r2SCAN gives Mo2Pt9Cu (P4/mmm) a magnetic moment of 0.00 μ_B/atom.
HSE06 gives CuInS₄Y₂ (Cmcm, #63) a computed direct band gap of 1.80 eV and a computed band gap including spin-orbit coupling of 1.35 eV.